Task: estimate the GLLB-SC result for Tl2TeCl4Br2 (space group I4/m) (remark: doubtful).
Answer: CBM effective mass 1.04 m0

Task: estimate the DFT-PBEsol result for Cd_{In} (site 2 of 2) in PdIn (space group P6/mmm) (1 of 18 replaced) (remark: doubtful).
Answer: ΔE_sub 0.37 eV

Q: What does DFT-PBEsol give for Re substituting for Si (site 1 of 2) in SiO2 (space group C2/c) (1 in 18)?
A: The total magnetic moment per cell is 1 Bohr magnetons and the maximum spin magnetic moment on a single atom is 0.480 Bohr magnetons.

Q: What does AM05 give for W_{Co} in CsCl-type CoSi (1 of 16 replaced)?
A: The density of states within about 0.4 eV of the Fermi energy is 0.685 states/eV per atom, the spin polarisation near the Fermi level is -18.61 %, the total magnetic moment per cell is 5.645 Bohr magnetons and the maximum spin magnetic moment on a single atom is 0.768 Bohr magnetons.

Q: What does DFT-PBEsol give for Zr6CuAs2 (space group P-62m)?
A: The volume per atom is 19.1 Å³/atom.

Task: estimate the DFT-PBEsol result for the (001) surface of CaGeO3 perovskite (space group Pnma) (7.9 Å film).
Answer: surface energy σ 1.21 J m-2

Q: What does r2SCAN+SOC give for Ta_{Hf}[0] (site 2 of 2) in Hf3Ta4C7 (space group C2/m) (42-atom simulation cell)?
A: The density of states within about 0.4 eV of the Fermi energy is 0.243 states/eV per atom.

Q: What does PET-OMat-S (machine-learned potential) give for Se substituting for Cl in Tl2TiFCl4 (space group P4/mmm) (1 in 16)?
A: The ΔE_sub is 1.34 eV.